Calculated properties

- PtSSe(Se-Pt-S)/GaS in AbbA CaB stacking, PtSSe on top and its atoms listed from the bottom, stacking notation starts at the bottom, capitals mark anions, common in-plane lattice imposed on the layers: r2SCAN+rVV10 (remark: not checked against measurements) E_rel vs. AbbA BcA stacking -5.74 meV per unit cell, van der Waals gap (distance between facing atomic planes) 3.182 Å, potential step (top vacuum minus bottom vacuum) -788.6 mV, wavenumber of the rigid-layer shear mode 16.0 cm^-1, interlayer breathing mode of rigid layers 27.7 cm^-1, interlayer electron transfer (bottom to top) 1.27 ×10¹² cm⁻²
- bilayer of SnSSe (Se-Sn-S from the bottom) on GaSe in AbbA AbC stacking, stacking notation starts at the bottom, capitals mark anions, common in-plane lattice imposed on the layers: rev-vdW-DF2 (remark: not checked against measurements; sensitive to the choice of valence shells) E_rel vs. AbbA BcA stacking 71.47 meV per unit cell, van der Waals gap (distance between facing atomic planes) 3.806 Å
- parallel bilayer of CdI2-type ZnCl2 on GaS midway between AbbA BcA and AbbA CaB stacking, stacking notation starts at the bottom, capitals mark anions, common in-plane lattice imposed on the layers: HSE06-D3(BJ) on r2SCAN+rVV10 geometries (remark: not checked against measurements; sensitive to the layer spacing, which this method didn't relax) E_rel vs. AbbA BcA stacking 12.82 meV per unit cell